First-principles data

an isolated Y⁰–Bi⁰ atom pair (lowest-energy electronic solution found, head-on encounter, energy as ECM) was studied in scalar-relativistic LDA (remark: not checked against measurements), where its r_min(E = 300 eV) equals 0.995 Å, its r_min(E = 1000 eV) equals 0.740 Å and its r_min(E = 3000 eV) equals 0.537 Å. Within DD-r²SCAN, a vacancy–Nb defect pair (VO–NbHf) in m-hafnium dioxide (4-fold Hf-coordinated O site, mean distance 2.20 Å, total magnetic moment 2 μB for q = -1 and 1 μB for q = -2) (remark: the host also self-traps holes; such values missed their lab check) is found to have a vertical transition energy for radiative hole capture, initial charge state -2 of 5.10 eV. Within r²SCAN+rVV10, a top In atom (originally bonded to 5 O) carrying 3 Cl and 2 PMe3 (the surface has 3 H on its O atoms) on clean In2O3(111), bixbyite (D5_3) structure (in-plane supercell area: 1.78 nm2) (remark: a state may be metastable) is found to have a Bader charge on In of 1.56 e, an overall QTAIM (Bader) charge of the ligands of -1.45 e, an outward relaxation of the In atom of 2.74 Å, a shortest In–surface bond length of 2.21 Å and a residual coordination number of the In atom to the surface of 1. gaseous AlEt2Cl (name: chlorodiethylaluminium) was studied in ωB97M-V//ωB97X-D3(BJ) (remark: not checked against measurements), where its adiabatic electron affinity EA_ad equals 0.29 eV and its VDE of the anion equals 1.20 eV. Within PBEsol on HSE06 geometries, a Ga dopant on a Ti site (GaTi) in rutile titania [P4_2/mnm, No. 136] (charge +1, spin 1, about Cs symmetry, nucleus: O with 2 Ti at 1.89 to 1.99 Å and 1 Ga at 1.97 Å, 2.77 Å from the atom with the most spin, mean of 2 alike) is found to have a ¹⁷O A_iso of -2.44 MHz, an anisotropic ¹⁷O hyperfine coupling constant b (A∥ = a + 2b) of 1.92 MHz, a quadrupolar coupling constant χ of oxygen-17 of -2.60 MHz and a Voronoi spin population of the atom of 0.045 electrons. Ta on Co's site in CoSi2 [Fm-3m] was studied in r²SCAN (remark: not checked against measurements), where its E_sol(Ta), μ_Ta = E_bulk(Ta), μ_Co = E_bulk(Co) equals 2.91 eV. Within r²SCAN, an O vacancy near the interface of Hf0.5Zr0.5O2/SiO2 on Si(001) (2.8 Å into the amorphous Hf0.5Zr0.5O2 from interface 3, the second interface of SiO2 with Hf0.5Zr0.5O2, at a site bonded to 1 Hf + 3 Zr) (remark: one site in one model; shallow levels aren't counted; the defect moves or rebonds away from this site; a lower structure may be missing) is found to have a thermodynamically stable charge state with the Fermi level at the Si valence band maximum of 2 e and a defect charge state with the Fermi level at the Si conduction band edge of 0.00 e. the gas-phase bond fission of ZrCl3I yielding ZrCl2I + Cl was studied in B2GP-PLYP-D3(BJ)//ωB97X-D3(BJ) (remark: not checked against measurements), where its bond dissociation energy (BDE) at 0 K equals 4.94 eV. The band of the in-plane vibration of H bonded to three Ru (the lower in wavenumber of 2 such; one mode per cell) at the reacting site after the step EtSH → SEt* + H* (EtSH dissociates at a bond to H) on clean Ru(0001) (slab model with a cell area of 1.0 nm²) was studied in GGA-PBEsol (remark: such values missed their lab check in r2SCAN+rVV10; the product may have lower forms), where its harmonic vibrational frequency equals 795 1/cm. Within r²SCAN+rVV10, cation-anion co-doped HfO2 (Sc on 12.5% of metal sites, F on 6.25% of anion sites) in the antipolar orthorhombic Pbca phase (zero stress, one Hf28Sc4O60F4 special quasirandom structure (SQS)) is found to have a V/N_cation of 32.92 Å3. Within RPBE//r²SCAN+rVV10, the removal of one surface atom as ZnBr2(g) on initially bare wurtzite ZnO(10-10) with 1.5 O/nm² each replaced by 2 Br (in-plane supercell area: 1.34 nm2) (remark: not checked against measurements; an upper bound) is found to have a lowest removal energy found among the sites, with any ligands supplied by the surface of 1.65 eV. a Si dangling bond (backed by three O) with added H near the interface of SiO2 on Si0.75Ge0.25(110) strained to Si (z = 4.3 Å into amorphous SiO2, with z = 0 at interface 2) was studied in r²SCAN (remark: one site in one model; a lower structure may be missing; the same calculation in HSE06 missed its lab check), where its defect passivation energy with a reservoir of H2 molecules and a mid-gap Fermi level in Si0.75Ge0.25 (negative for an exothermic reaction) equals -1.90 eV. Within LDA, cubic rocksalt (B1) GaN with calcium and zirconium substituting 25% and 25% of the cations, respectively (zero stress, one Ga24Ca12Zr12N48 special quasirandom structure (SQS)) (remark: not checked against measurements) is found to have a unit-cell dimension a of 4.516 Å. Within LDA, wurtzite AlN containing 16.7 at.% gadolinium relative to total cations ((0001) film, in-plane biaxial strain +3%, a single quasi-random Al40Gd8N48 configuration) (remark: not checked against measurements) is found to have a unit-cell dimension a of 3.304 Å and a cell length c of 4.930 Å. Within ωB97M-V//ωB97X-D3(BJ), the gas-phase dissociation H2CN → CH2 + N (parent molecule: methaniminyl radical) (remark: not checked against measurements) is found to have a bond dissociation energy (BDE) at 0 K of 6.50 eV. N_O in amorphous In-Zn oxide (In:Zn = 1:2) (at an O site with original Zn–O bonds of 1.96 and 2.03 Å and In–O bonds of 2.06 and 2.46 Å) was studied in r²SCAN (remark: a learned potential made the glass; not checked against measurements, and a related check on crystals missed; the RPA puts such levels lower in energy; one site in one model), where its (+/-) CTL below the CBM equals 0.43 eV.